Simulation summary

With r²SCAN+U, we obtain for NiBiAc2O6 [No. 12] a magnetization M of 0.11 μB/atom.